DFT results

[HSE06 hybrid DFT] MgTeMoO₆, substitutional Ta on the Mo site in a sheet, on 1 of 4 sublattice sites: ionization energy = 8.54 eV
[optB88-vdW] scandium nitride Sc₂N in P6₃mc, (112̄0) surface plane, film 9.6 angstroms in thickness: density of states within about 0.2 eV of the Fermi level = 0.966 states/eV per atom
[r2SCAN meta-GGA] Fe5Si in Cmmm, (010) surface, 17.7 Å film: net magnetic moment = 2.14 μB/atom
[r2SCAN meta-GGA] CaLa2ZrO6 in R-3 (remark: doubtful): mean electron effective mass = 3.51 m_e
[r2SCAN+SOC] Sc4Sb3Se in Pmm2, S substituting for Se, 1 in 4 (remark: doubtful: it includes the strain energy of another functional's geometry): substitution energy = -0.12 eV
[r2SCAN meta-GGA] gold indium chromium sulfide AuInCr₄S₈ in F4̄3m, neutral S monovacancy (next to 3 Cr and 1 In), supercell size: 28 atoms: mean outward shift of the defect site's first shell of neighbours = -0.126 Å, largest shift of a host atom = 0.697 Å
[TM] yttrium rhodium telluride Y₆RhTe₂ in P31m: density of states within about 0.4 eV of the Fermi level = 1.025 states/eV per atom
[HSE06 hybrid DFT] iridium telluride IrTe₅ in C2/m, (010) surface plane, film 6.1 angstroms in thickness: density of states within about 0.2 eV of the Fermi level = 0.428 states/eV per atom
[r2SCAN meta-GGA] titanium copper antimonide TiCu₂Sb in P4/mmm, neutral Ti monovacancy, supercell size: 32 atoms: density of states within about 0.4 eV of the Fermi level = 0.500 states/eV per atom
[DFT (PBEsol)] La₃Pd intermetallic in Pnma: lowest optical phonon at the zone centre (negative if imaginary) = 35.98 cm⁻¹
[DFT (PBEsol)] Mg2PtSn in P4/mmm, (110) surface, 6.6 Å film: surface energy = 0.97 J/m2
[DFT (PBEsol)] CrFeCo₂ intermetallic in I4̄m2, (100) surface plane, film 6.9 angstroms in thickness (remark: doubtful): surface energy = 3.24 J/m2
[HSE06 hybrid DFT] Pd12AgSn3 in P4/mmm, Pb substituting for Sn (site 1 of 2), 1 in 6: density of states within about 0.4 eV of the Fermi level = 0.441 states/eV per atom
[DFT-LDA] titanium telluride TiTe₂ in R3̄m, 2D sheet, 4-layer: density of states within about 0.2 eV of the Fermi level = 0.506 states/eV per atom
[r2SCAN meta-GGA] Ir₃Zn₇ intermetallic in P1̄, substitutional Ni on the Zn site (site 4 of 4), on 1 of 21 sublattice sites: density of states within about 0.4 eV of the Fermi level = 0.307 states/eV per atom
[DFT (PBEsol)] WMoPbK₂O₈ in R3m: formation energy = -2.05 eV/atom
[DFT (PBEsol)] Ru₂RhNi₂Al₅ intermetallic in P4mm, (110) surface plane, film 4.2 angstroms in thickness: density of states within about 0.2 eV of the Fermi level = 0.927 states/eV per atom
[r2SCAN meta-GGA] Al₃P₂As in P2₁, substitutional Si on the P site (site 2 of 2), on 1 of 16 sublattice sites: substitution energy = 2.90 eV
[r2SCAN+rVV10] RuNi₄Al₅ intermetallic in C2/m, (110) surface plane, film 7.7 angstroms in thickness: density of states within about 0.2 eV of the Fermi level = 0.468 states/eV per atom
[OFR2] lithium magnesium ruthenium oxide Li₂MgRuO₄ in P2/m, neutral native Li interstitial, supercell size: 32 atoms: net spin moment of the cell = 7.001 μB, largest spin moment on one atom = 1.384 μB
[HSE06 hybrid DFT] Zr2ZnO in Cmcm: formation energy = -1.40 eV/atom
[r2SCAN+D3(BJ)-ATM] ordered Ga₀.₅Al₀.₅Te₀.₃₇₅Se₀.₆₂₅ in P3m1: calculated widest gap near the Fermi level = 0.956 eV, calculated gap between filled and empty levels = 0.956 eV
[DFT (PBEsol)] Pd₃AuSn intermetallic in C2/c (remark: without LO-TO splitting): highest zone-center phonon frequency = 198 cm-1
[DFT (PBEsol)] UNI in P4/nmm: net magnetic moment = 0.67 μB/atom
[HSE06 hybrid DFT] ZnNa₂GeO₄ in Pc, neutral Zn-on-Na antisite defect (site 1 of 2), supercell size: 32 atoms: calculated widest gap near the Fermi level = 3.888 eV, calculated gap between filled and empty levels = 0.000 eV
[r2SCAN meta-GGA] aluminum sulfide Al₂S₃ in I4₁md, neutral Al-on-S antisite defect (2-fold site), supercell size: 40 atoms: net spin moment of the cell = 1 μB, largest spin moment on one atom = 0.283 μB
[HSE06 hybrid DFT] scandium zirconium zinc nitride ScZr₂ZnN in P4/mmm, neutral O at an interstitial site, 30-site supercell, all Δμ = 0 relative to the elemental phases (remark: doubtful: it includes the strain energy of another functional's geometry): formation energy = -3.95 eV
[HSE06 hybrid DFT] La₈Ge₅Bi in I4̄, neutral La monovacancy (10-fold site), 28-site supercell, all Δμ = 0 relative to the elemental phases (remark: doubtful: it includes the strain energy of another functional's geometry): formation energy = 2.76 eV
[HSE06 hybrid DFT] V4AuCuC2 in P-6m2: density of states within about 0.4 eV of the Fermi level = 0.468 states/eV per atom
[HISS] tin selenide Sn₂Se₃ in R3̄m, 2D sheet, layer count 1: density of states within about 0.2 eV of the Fermi level = 0.264 states/eV per atom
[DFT (PBEsol)] NiAs-type AlAs in P63/mmc: bulk modulus = 90 GPa; vs experimental value: bulk modulus 73 GPa (NiAs type, high-pressure phase, extrapolated to zero pressure, EDXD)
[HSEsol] LiBrF₄ in I4̄: calculated widest gap near the Fermi level = 5.338 eV, calculated gap between filled and empty levels = 5.338 eV